Task: estimate the PBEsol on HSE06 geometries result for a Mg–Fe defect pair (Mg_Ga–Fe_Ga) in wurtzite gallium mononitride (space group P6_3mc, no. 186) (charge -1, spin 5/2, about Cs symmetry, nucleus: Ga with 4 N at 1.91 to 1.96 Å, 3.16 Å from the atom with the most spin, mean of 2 alike) (remark: the isotropic part lacks core polarization).
Answer: ⁶⁹Ga isotropic hyperfine coupling 13.0 MHz and ⁶⁹Ga anisotropic hyperfine parameter b (A∥ = a + 2b) 1.71 MHz